According to LAK, SnPtPd2 [P4/mmm] (-4.5% biaxial strain parallel to (001), zero out-of-plane strain) (remark: doubtful: the average over energy may be far from the value at the Fermi level itself, and can even change the other way) has a N(E) within ~0.2 eV of E_F of 0.263 states/eV per atom.